r2SCAN gives Ti2Ni2Pd2InAl [P-4m2] an imaginary part of the interband dielectric function at 3 eV of 17 and an imaginary part of the interband dielectric function at 5 eV of 9.8. r2SCAN predicts that Hf2Pd2In [P4/mbm] has a Pd NQCC (absolute value) of 120 MHz, a highest NQR transition frequency for Pd of 32.0 MHz, an EFG Vzz (In) of 9.35 ×10²¹ V/m², an asymmetry parameter of the electric field gradient at In of 0.00, an In NQCC (absolute value) of 174 MHz and a highest NQR transition frequency for In of 29.1 MHz. r2SCAN gives GdMnGe [Pnma] a highest spin moment in any atom-centred sphere of 7.26 Bohr magnetons and an energy by which the best altermagnetic configuration is favored over the best non-altermagnetic one of -33 meV per magnetic atom. r2SCAN predicts that Ir2PdZn8 [Cmmm] has a number of 5d electrons per iridium atom in filled states of 8.6, an Ir 5d-band center vs. EF (occupied states) of -2.85 eV, a number of 4d electrons per palladium atom in filled states of 9.6, a Pd 4d-band center vs. EF (occupied states) of -3.45 eV, a number of 3d electrons per zinc atom in filled states of 10 and a Zn 3d-band center vs. EF (occupied states) of -7.48 eV. r2SCAN+rVV10 predicts that La6GeAs3Cl2 [C2/m] has a Cl 3p PDOS at EF (states/eV/Cl atom) of 0.038. r2SCAN gives Pr2AuP3 [Pnma] a DOS(EF) of 0.092 per eV per atom. r2SCAN gives MgZrZn11 [C2/m] an EFG Vzz (Mg) of 1.10 ×10²¹ V/m², an asymmetry parameter of the electric field gradient at Mg of 0.45, a Mg NQCC (absolute value) of 5.28 MHz, a highest NQR transition frequency for Mg of 1.53 MHz, an EFG Vzz (Zr) of 1.69 ×10²¹ V/m² and an asymmetry parameter of the electric field gradient at Zr of 0.98. HSE06 predicts that CsK2P2 [C2/m] has a calculated minimum vertical gap between the valence and conduction bands of 0.18 eV.